First-principles data

binary-encounter-Bethe (BEB) theory on Hartree-Fock orbitals with an ωB97M-V threshold gives gaseous AlH(NEt2) (name: (diethylamido)hydridoaluminium) (remark: not checked against measurements) a maximum total electron-impact ionization cross section of 16.6 Å² and a position of the maximum in the electron ionisation cross-section of 70 eV.
binary-encounter-Bethe (BEB) theory on Hartree-Fock orbitals with an ωB97M-V threshold predicts that gaseous TeCl(NH2) (name: amidochlorotellurium) (remark: not checked against measurements) has a maximum total electron-impact ionization cross section of 10.6 Å² and a position of the maximum in the electron ionisation cross-section of 64 eV.
binary-encounter-Bethe (BEB) theory on Hartree-Fock orbitals with an ωB97M-V threshold predicts that gaseous InF3 (name: indium trifluoride) (remark: not checked against measurements) has a maximum total electron-impact ionization cross section of 6.44 Å² and a position of the maximum in the electron ionisation cross-section of 124 eV.
binary-encounter-Bethe (BEB) theory on Hartree-Fock orbitals with an ωB97M-V threshold gives gaseous WO2(NH2) (name: amidodioxotungsten) (remark: not checked against measurements; Hartree-Fock's electronic state may differ from DFT's) a maximum total electron-impact ionization cross section of 8.96 Å² and a position of the maximum in the electron ionisation cross-section of 89 eV.
binary-encounter-Bethe (BEB) theory on Hartree-Fock orbitals with an ωB97M-V threshold gives gaseous Ni(MeCp)(OH) (name: hydroxo(methylcyclopentadienyl)nickel) (remark: not checked against measurements; its ionization threshold is unsure; Hartree-Fock's electronic state may differ from DFT's) a maximum total electron-impact ionization cross section of 16.7 Å² and a position of the maximum in the electron ionisation cross-section of 84 eV.
binary-encounter-Bethe (BEB) theory on Hartree-Fock orbitals with an ωB97M-V threshold predicts that gaseous SiMe2(NCO) (name: (isocyanato)dimethylsilicon) (remark: not checked against measurements) has a maximum total electron-impact ionization cross section of 12.7 Å² and a position of the maximum in the electron ionisation cross-section of 78 eV.
binary-encounter-Bethe (BEB) theory on Hartree-Fock orbitals with an ωB97M-V threshold predicts that gaseous Ta(NEt)Br3 (name: tribromo(ethylimido)tantalum) (remark: not checked against measurements; Hartree-Fock's electronic state may differ from DFT's) has a maximum total electron-impact ionization cross section of 22.4 Å² and a position of the maximum in the electron ionisation cross-section of 68 eV.
binary-encounter-Bethe (BEB) theory on Hartree-Fock orbitals with an ωB97M-V threshold gives gaseous ZnI2 (name: zinc diiodide) (remark: not checked against measurements) a maximum total electron-impact ionization cross section of 13.0 Å² and a position of the maximum in the electron ionisation cross-section of 56 eV.
binary-encounter-Bethe (BEB) theory on Hartree-Fock orbitals with an ωB97M-V threshold gives gaseous AsHEt (name: ethylhydridoarsenic) (remark: not checked against measurements) a maximum total electron-impact ionization cross section of 10.1 Å² and a position of the maximum in the electron ionisation cross-section of 64 eV.
binary-encounter-Bethe (BEB) theory on Hartree-Fock orbitals with an ωB97M-V threshold gives gaseous GaH2(AsH3) (name: (arsine)dihydridogallium) (remark: not checked against measurements) a maximum total electron-impact ionization cross section of 9.38 Å² and a position of the maximum in the electron ionisation cross-section of 60 eV.
binary-encounter-Bethe (BEB) theory on Hartree-Fock orbitals with an ωB97M-V threshold predicts that gaseous ZnCpCl (name: chloro(cyclopentadienyl)zinc) (remark: not checked against measurements) has a maximum total electron-impact ionization cross section of 15.8 Å² and a position of the maximum in the electron ionisation cross-section of 76 eV.
binary-encounter-Bethe (BEB) theory on Hartree-Fock orbitals with an ωB97M-V threshold gives gaseous NiOBr (name: bromooxonickel) (remark: not checked against measurements; its ionization threshold is unsure; Hartree-Fock's electronic state may differ from DFT's) a maximum total electron-impact ionization cross section of 7.92 Å² and a position of the maximum in the electron ionisation cross-section of 76 eV.
binary-encounter-Bethe (BEB) theory on Hartree-Fock orbitals with an ωB97M-V threshold predicts that gaseous Ru(C4H6)(CO)2 (name: (butadiene)dicarbonylruthenium) (remark: not checked against measurements; Hartree-Fock's electronic state may differ from DFT's) has a maximum total electron-impact ionization cross section of 19.6 Å² and a position of the maximum in the electron ionisation cross-section of 82 eV.
binary-encounter-Bethe (BEB) theory on Hartree-Fock orbitals with an ωB97M-V threshold predicts that gaseous H2SO4 (name: sulfuric acid) has a maximum total electron-impact ionization cross section of 7.80 Å².
binary-encounter-Bethe (BEB) theory on Hartree-Fock orbitals with an ωB97M-V threshold gives gaseous NbF4(NCO) (name: tetrafluoro(isocyanato)niobium) (remark: not checked against measurements; Hartree-Fock's electronic state may differ from DFT's) a maximum total electron-impact ionization cross section of 10.4 Å² and a position of the maximum in the electron ionisation cross-section of 116 eV.
binary-encounter-Bethe (BEB) theory on Hartree-Fock orbitals with an ωB97M-V threshold predicts that gaseous SnH2I (name: dihydridoiodotin) (remark: not checked against measurements) has a maximum total electron-impact ionization cross section of 10.5 Å² and a position of the maximum in the electron ionisation cross-section of 52 eV.